DFT results

With rev-vdW-DF2, we obtain for rhombohedral Sb₄Se₃ (space group R-3m) (remark: without LO-TO splitting) a maximum zone-center phonon frequency (no LO-TO splitting) of 187 cm-1.
Calculations on monoclinic Pd₂Cu₅ (space group C2/c) with SevenNet-l3i5 (machine-learned potential) (remark: without LO-TO splitting) yield a maximum zone-center phonon frequency (no LO-TO splitting) of 239 cm-1.
With GGA-PBEsol, we obtain for tetragonal BaLa₅Te₈ (space group I-4) (remark: without LO-TO splitting) a maximum zone-center phonon frequency (no LO-TO splitting) of 132 cm-1.
With GGA-PBEsol, we obtain for rhombohedral CsCdN₃O₆ (space group R3) (remark: without LO-TO splitting) a maximum zone-center phonon frequency (no LO-TO splitting) of 1384 cm-1.
With GGA-PBEsol, we obtain for tetragonal FeCu₂Ga (space group P4/mmm) (remark: without LO-TO splitting) a maximum zone-center phonon frequency (no LO-TO splitting) of 272 cm-1.
Calculations on tetragonal Mg₄PbP₂Sb₂ (space group P4/mmm) with PET-OMat-S (machine-learned potential) (remark: without LO-TO splitting) yield a maximum zone-center phonon frequency (no LO-TO splitting) of 356 cm-1.
Calculations on C10H14O4Pt (space group P-1) (at 2 GPa) with r2SCAN+D3(BJ) (remark: without LO-TO splitting) yield a maximum zone-center phonon frequency (no LO-TO splitting) of 3220 cm-1.
Calculations on monoclinic Au₂Al₂S₃Te (space group C2) with PET-OMat-S (machine-learned potential) (remark: without LO-TO splitting) yield a maximum zone-center phonon frequency (no LO-TO splitting) of 421 cm-1.
With GGA-PBEsol, we obtain for rhombohedral BaSrPBr (space group R3m) (remark: without LO-TO splitting) a maximum zone-center phonon frequency (no LO-TO splitting) of 225 cm-1.
With SevenNet-l3i5 (machine-learned potential), we obtain for orthorhombic NiPt₂Cu₃ (space group Pmmm) (remark: without LO-TO splitting) a maximum zone-center phonon frequency (no LO-TO splitting) of 234 cm-1.
Calculations on C20H10N4S2 (space group P-1) with PET-OMat-S+D3(BJ) (machine-learned potential) (remark: without LO-TO splitting) yield a maximum zone-center phonon frequency (no LO-TO splitting) of 3172 cm-1.
With DFT-LDA, we obtain for tetragonal AgCd₂AlSe₄ (space group I-42m) (remark: without LO-TO splitting) a maximum zone-center phonon frequency (no LO-TO splitting) of 358 cm-1.
With PET-OMAD-S (machine-learned potential), we obtain for AuZn2Ga (space group P4/mmm) (remark: without LO-TO splitting) a maximum zone-center phonon frequency (no LO-TO splitting) of 213 cm-1.
Calculations on cubic FeIrNiGa (space group F-43m) with GGA-PBEsol (remark: without LO-TO splitting) yield a maximum zone-center phonon frequency (no LO-TO splitting) of 217 cm-1.
With MACE-MPA-0 (machine-learned potential), we obtain for orthorhombic CoPdCu (space group Imm2) (remark: without LO-TO splitting) a maximum zone-center phonon frequency (no LO-TO splitting) of 191 cm-1.
Calculations on CdMgSeTe (space group Pmn21) with GGA-PBEsol (remark: without LO-TO splitting) yield a maximum zone-center phonon frequency (no LO-TO splitting) of 288 cm-1.
Calculations on trigonal Sr₃NiBi₂O₉ (space group P-3m1) with GGA-PBEsol (remark: without LO-TO splitting) yield a maximum zone-center phonon frequency (no LO-TO splitting) of 606 cm-1.
With MACE-MPA-0 (machine-learned potential), we obtain for Co6PtNi5 (space group Immm) (remark: without LO-TO splitting) a maximum zone-center phonon frequency (no LO-TO splitting) of 250 cm-1.
With GGA-PBEsol, we obtain for tetragonal HfIr₅Al₄ (space group P4/mmm) (remark: without LO-TO splitting) a maximum zone-center phonon frequency (no LO-TO splitting) of 439 cm-1.
Calculations on tetragonal AsSeO (space group I4/mmm) with GGA-PBEsol (remark: without LO-TO splitting) yield a maximum zone-center phonon frequency (no LO-TO splitting) of 397 cm-1.
Calculations on orthorhombic V₂CuZn (space group Ama2) with SevenNet-0 (machine-learned potential) (remark: without LO-TO splitting) yield a maximum zone-center phonon frequency (no LO-TO splitting) of 307 cm-1.
With GGA-PBEsol, we obtain for rhombohedral Sr₂HfPbO₆ (space group R3) (remark: without LO-TO splitting) a maximum zone-center phonon frequency (no LO-TO splitting) of 722 cm-1.
With PET-OMat-S+D3(BJ) (machine-learned potential), we obtain for trigonal Zr₂Sn₂S₅Se₃ (space group P3m1) (remark: without LO-TO splitting) a maximum zone-center phonon frequency (no LO-TO splitting) of 342 cm-1.
With rev-vdW-DF2, we obtain for monoclinic InBNP (space group C2/m) (remark: without LO-TO splitting) a maximum zone-center phonon frequency (no LO-TO splitting) of 1252 cm-1.